At the r2SCAN+rVV10 level, an As atom (bonded to 3 Co of the surface) of reacted AsH3 (split into As (on Co) and 3 × H (on Co)) on pristine cobalt (0001) substrate (coverage 1.19 per nm²) (remark: other products may be lower) shows a minimum As–Co bond distance to the substrate of 2.27 Å, an As-Co bond length to surface (max) of 2.43 Å and a vertical offset Δz from the highest non-H atom of the pre-adsorption surface of 1.8 Å.